Simulation summary

r2SCAN gives B3 Ca4 Na1 O9 (Ama2) a magnetic moment per atom of 0.00 μB per atom.
PBEsol gives B3 Li9 Sb2 (Immm) a magnetic moment per atom of 0.00 μB per atom.
r2SCAN gives Sc1 Zr1 (C2/m) a magnetic moment per atom of 0.00 μB per atom.
r²SCAN+rVV10 gives NaPbLaCl6 (P3) a magnetic moment per atom of 0.00 μB per atom.
r2SCAN gives Cd2 La1 O6 Sb1 (R-3) a magnetic moment per atom of 0.00 μB per atom.
r2SCAN predicts that Be2 Zn1 (Fd-3m) has a magnetic moment per atom of 0.00 μB per atom.
r²SCAN+rVV10 predicts that Cs4 Se1 Te3 Zr1 (R3c) has a magnetic moment per atom of 0.00 μB per atom.
r2SCAN gives BaSn4Te3S2 (R-3m) a magnetic moment per atom of 0.00 μB per atom.
r2SCAN predicts that Cr1 I1 Se1 (F-43m) has a magnetic moment per atom of 1.00 μB per atom.
r2SCAN gives S1 Y2 (R-3m) a magnetic moment per atom of 0.00 μB per atom.
r2SCAN gives Cd1 S3 Ti1 (I-42d) a magnetic moment per atom of 0.00 μB per atom.
LDA predicts that SrTl (Pm-3m) has a magnetic moment per atom of 0.00 μB per atom.
r²SCAN+rVV10 gives Ag1 As1 Li2 (Cmcm) a magnetic moment per atom of 0.00 μB per atom.
rev-vdW-DF2 predicts that KCu2S2 (I4/mmm) has a magnetic moment per atom of 0.00 μB per atom.
r2SCAN predicts that Heusler Ru2MnSi has a magnetic moment per atom of 0.00 μB per atom.
r2SCAN gives Cs2MgSiO4 (Cmc21) a magnetic moment per atom of 0.00 μB per atom.
r²SCAN+rVV10 predicts that Tl2Cu2HfTe4 (C222) has a magnetic moment per atom of 0.00 μB per atom.
vdW-DF-cx predicts that K1 Te6 Th2 (I4/mmm) has a magnetic moment per atom of 0.00 μB per atom.
r²SCAN+rVV10 gives B2 YbAu a magnetic moment per atom of 0.00 μB per atom.
r2SCAN predicts that SrPtF6 (R-3) has a magnetic moment per atom of 0.00 μB per atom.
r²SCAN+rVV10 predicts that As3 Cs2 Mo3 (P-6m2) has a magnetic moment per atom of 0.00 μB per atom.
PBE gives Ni1 Si3 Ta3 W2 (Amm2) a magnetic moment per atom of 0.00 μB per atom.
r²SCAN+rVV10 predicts that Ag1 Na3 S2 (Ibam) has a magnetic moment per atom of 0.00 μB per atom.
optB86b-vdW gives Bi1 H2 N1 S1 (Immm) a magnetic moment per atom of 0.00 μB per atom.
r2SCAN gives KLuF4 (Pmma) a magnetic moment per atom of 0.00 μB per atom.
r2SCAN predicts that Al2 Ba3 N4 (Pnna) has a magnetic moment per atom of 0.00 μB per atom.
r²SCAN+D4 predicts that ordered Ga0.5Al0.5Cl2 (I-42m) has a magnetic moment per atom of 0.00 μB per atom.
r2SCAN gives Be1 Cs1 P1 (Cmcm) a magnetic moment per atom of 0.00 μB per atom.
r²SCAN+rVV10 gives Cu2 Te4 W1 (I-42m) a magnetic moment per atom of 0.00 μB per atom.
r²SCAN+rVV10 gives Al1 K1 Si1 Te4 (P4/nbm) a magnetic moment per atom of 0.00 μB per atom.
r²SCAN+rVV10 gives BaPdP2 (Cmcm) a magnetic moment per atom of 0.00 μB per atom.
r²SCAN+rVV10 predicts that Br2 Cl2 Cu3 Rb1 (C2) has a magnetic moment per atom of 0.00 μB per atom.